[r2SCAN] TiMo2WFe8 (No. 156) (remark: doubtful: it includes the strain energy of another functional's geometry): enthalpy of mixing ΔH_mix from the P3m1 end members TiMo3Fe8 and TiW3Fe8 = -0.377 meV/atom